First-principles data

1L-PtS2 on polar 1L-CuInP2S6, (√3×√3)R30° on (1×1), polar layer strained to fit, with PtS2 on its Cu-free face and its dipole pointing away from that face by optB86b-vdW (remark: not checked against measurements) => interlayer binding energy 21.08 meV/Å², interlayer spacing between the facing atomic planes 2.980 Å, electrostatic potential step (vacuum above minus below) -0.619 V
0°-aligned MoS2 bilayer undergoing interlayer slip from AbA-BcB to AbA-CaC stacking, biaxially strained by +4%, stacking written from the bottom layer up, anion sites capitalized by optB86b-vdW (remark: not checked against measurements; sensitive to the choice of valence shells) => interlayer binding energy 24.60 meV/Å², sliding barrier 18.04 meV per unit cell, sliding barrier per area 1.927 meV/Å², peak interlayer shear stress 514 MPa
monolayer MoS2 on a polar monolayer of α-In2Se3-type Al2Se3, 2×2 on √3×√3 cells, rotated by 30°, the polar layer strained to fit, the polar layer's dipole away from MoS2, which lies on its sixfold side by optB86b-vdW (remark: not checked against measurements) => interlayer binding energy 19.48 meV/Å², interlayer spacing between the facing atomic planes 3.390 Å, electrostatic potential step (vacuum above minus below) -1.899 V
a 6-layer stack of BN in Ab Bc Ab Bc Ab Bc stacking, sites lettered from the bottom, anions in capitals by LDA (remark: not checked against measurements; the LDA lacks long-range dispersion) => interlayer binding energy (per interface) 10.30 meV/Å²